First-principles data

* vacancy of oxygen at the 180-degree domain wall on (010) in polar orthorhombic (Pca21) HfO2, 3-coordinate O site, defect at (0.25, 0.75, 0.25) of the nonpolar prototype cell, charge state +2, one per 53 Å² of a wall that preserves the tetragonal pattern and polar-layer registry: r2SCAN+rVV10 (remark: not checked against measurements; the wall slides freely from some places; the wall is held partway through a step, so it depends on the defects' spacing; uncorrected for its images' field, which can attract the wall) defect–domain-wall binding energy (positive = attractive) 0.592 eV